{"compound": "BaBiPtSb", "space_group": "Cmcm", "method": "r2SCAN+rVV10", "occupation n_6p per Bi atom": 3.8, "occupied Bi 6p band centre relative to EF [eV]": -2.62, "occupation n_5s per Sb atom": 1.7, "occupied Sb 5s band centre relative to EF [eV]": -9.73, "occupation n_5p per Sb atom": 3.6, "occupied Sb 5p band centre relative to EF [eV]": -3.66}
{"compound": "Br6KSnY", "space_group": "P-31c", "method": "r2SCAN+rVV10 shifted to the HSE06 gap", "direct absorption edge (α = 1 μm⁻¹) [eV]": 4.45, "theoretical energy difference ΔE (absorption onset minus band gap) [eV]": 0.08, "direct absorption edge (α = 10 μm⁻¹) [eV]": 4.45, "direct optical absorption coefficient α at λ = 589 nm [per μm]": 0.00, "limiting efficiency of a 0.5-micrometre-thick solar cell based on the direct absorption spectrum [%]": 0.0}
{"compound": "BiCl6NaSr", "space_group": "P-31c", "method": "r2SCAN+rVV10", "electron density-of-states effective mass [m₀]": 4.1, "effective DOS Nc (T = 300 K) [per cm³]": 2.1e+20, "gap to the next-higher conduction band [eV]": 0.00, "hole eff. mass [m₀]": 16, "hole density-of-states effective mass [m₀]": 15, "effective valence band density of states (300 K) [per cm³]": 1.4e+21}
{"compound": "LaAu", "space_group": "Pnma", "method": "r2SCAN", "occupation n_5d per La atom": 2.2, "occupied La 5d band centre relative to EF [eV]": -2.18, "occupation n_4f per La atom": 0.2, "occupied La 4f band centre relative to EF [eV]": -2.26, "occupation n_5d per Au atom": 9.5, "occupied Au 5d band centre relative to EF [eV]": -5.02}